First-principles data

- Si(111):H (1 H on each outermost Si), recoil ejection of SiH from the surface, kick 50° from the outward normal at a random open azimuth to the group SiH as a whole, which has 3 Si-Si bonds to the surface and whose Si lies 1.50 Å below the highest atom, 1.15 nm² cell at 0 K, one trajectory after a recoil of 10.3 eV: r2SCAN molecular dynamics vertical displacement of SiH at 117.46 fs 3.51 Å, vertical displacement of SiH at 156.97 fs 4.01 Å, vertical displacement of SiH at 212.06 fs 4.50 Å